DFT results

| Compound | Symmetry | Functional | Result | lab value |
|---|---|---|---|---|
| Ge3As2P | C2/m | r²SCAN+rVV10 | E_hull 1 meV atom⁻¹; cohesive energy 3.68 eV per atom; mass density 4.83 g/cc | - |
| SnAu2Ba | R-3m | r²SCAN | Im ε_inter at ħω = 3 eV 8.6; Im ε_inter at ħω = 5 eV 5.0 | - |
| Ga2Ti5Sb2 | Cmce | r²SCAN | PDOS(EF) of titanium 3d orbitals per eV per atom of Ti 1.08; PDOS(EF) of gallium 4s orbitals per eV per atom of Ga 0.005; PDOS(EF) of gallium 4p orbitals per eV per atom of Ga 0.082; PDOS(EF) of antimony 5s orbitals per eV per atom of Sb 0.007; PDOS(EF) of antimony 5p orbitals per eV per atom of Sb 0.091 | - |
| Pd2AgF6 | P42/mnm | r²SCAN shifted to the HSE06 gap | refractive index at 589 nm (E ⊥ c) 2.50; real part of the refractive index for E ∥ c at 589 nm 2.87 | - |
| SnZn4Sr2Ge3 | P-4m2 | r²SCAN | average volume of strontium atoms by Bader partitioning 19.3 Å3; average volume of zinc atoms by Bader partitioning 17.4 Å3; average volume of tin atoms by Bader partitioning 27.0 Å3; average volume of germanium atoms by Bader partitioning 25.5 Å3 | - |
| Hf3ScC4 | P2/c | r²SCAN | ΔEf -0.92 eV per atom | - |
| ZnRh3Hf4 | I4/mmm | r²SCAN | unscreened intraband plasma energy 3.98 eV; smallest principal Drude plasma energy ħω_p 3.76 eV; lowest bulk plasmon energy 14.82 eV; LSPR quality factor −ε′/ε″ (λ = 633 nm) 0.23; solar absorptance at zero transmittance 42 %; VLT (10 nm film) 37 % | - |
| Zn2As2O7 | C2/c | r²SCAN | stiffness coefficient c11 65.7 GPa; stiffness coefficient c12 41.7 GPa; stiffness coefficient c13 52.7 GPa; stiffness coefficient c22 174 GPa; stiffness coefficient c23 91.7 GPa; stiffness coefficient c33 177 GPa | - |
| InAlSe3 | C2/m | r²SCAN+rVV10 | mh at 14° to [100] 0.69 m0; mh* (14° from c*) 3.7 m0; b-axis hole effective mass 4.2 m0 | - |
| Al3Au4MgBa2 | P-4m2 | r²SCAN | calculated band gap 0.00 eV | - |
| In8Ag4Eu | I4/mmm | r²SCAN | PDOS(EF) of europium 5d orbitals per eV per atom of Eu 0.42; PDOS(EF) of europium 4f orbitals per eV per atom of Eu 0.31; PDOS(EF) of silver 4d orbitals per eV per atom of Ag 0.052; PDOS(EF) of indium 5s orbitals per eV per atom of In 0.13; PDOS(EF) of indium 5p orbitals per eV per atom of In 0.28 | - |
| C16H14Cr2O4Se | C2/c | r²SCAN+rVV10 | E_hull 311 meV atom⁻¹; cohesive energy 5.02 eV per atom; mass density 1.93 g/cc | - |
| SnY4TeSe2 | P2/m | r²SCAN+rVV10 | unscreened intraband plasma energy 3.74 eV; smallest principal Drude plasma energy ħω_p 3.51 eV; lowest bulk plasmon energy 15.98 eV; solar absorptance at zero transmittance 57 %; VLT (10 nm film) 46 %; energy width ΔE of the hyperbolic window 0.00 eV | - |
| UCs3Br2Cl6 | C2/m | r²SCAN+U | ΔEf -1.99 eV per atom | - |
| B1 InAs | - | r²SCAN | B0 72 GPa | bulk modulus 40.6 GPa (rock-salt, high-pressure phase, extrapolated to zero pressure, EDXD) |
| Sc8As3Te4S | R-3m | r²SCAN | density of states at the Fermi energy including spin-orbit interaction 0.44 per eV per atom | - |